DFT (PBEsol) gives the band of the O-H stretch of weakly hydrogen-bonded OH bonded to Si (one mode per cell) at the reacting site after the step O-H* + SiH3(NiPr2) → O-SiH3* + HNiPr2 on amorphous SiO2 surface with 4.1 OH groups per nm² (lateral cell size 1.5 nm²) (remark: such values missed their lab check in r2SCAN+rVV10; one small patch, and a learned potential made the glass; the product may have lower forms) a harmonic wavenumber of 3543 cm-1.